formula	symmetry	system	method	remark	surface formation energy [J/m²]
Ge₂N₂O (010)	Cmc2₁, no. 36	5.8 Å thick film	GGA-PBEsol	-	1.61
Ta₂VC₃ (001)	Immm, no. 71	4.7 Å thick film	r²SCAN	doubtful: it includes the strain energy of another functional's geometry	3.75
PbRuO₄ (100)	P4̄2₁m, no. 113	7.1 Å thick film	GGA-PBEsol	-	0.48
Si₃C₂Ge (100)	I4̄m2, no. 119	6.5 Å thick film	GGA-PBEsol	-	1.37
NiCu₂ (111)	Fm3̄m, no. 225	12.7 Å thick film	GGA-PBE	-	1.03
MgBe₃O₄ (112̄0)	P3m1, no. 156	7.2 Å thick film	GGA-PBE	-	0.56
WSiGe (010)	Cmmm, no. 65	15.9 Å thick film	RPBE	doubtful: it includes the strain energy of another functional's geometry	1.52
ZnGeCSe (112̄0)	R3m, no. 160	7.1 Å thick film	PET-OMAD-S (machine-learned potential)	-	0.67